When ThAlSi₂(101̄2) surface (space group P3̄m1) is calculated with r2SCAN meta-GGA, the surface energy is 0.9 J m⁻².
We ran r2SCAN meta-GGA on quadruple perovskite SrCu₃Fe₄O₁₂(100) surface (space group Im3̄) and found that its surface energy is 1.2 J m⁻².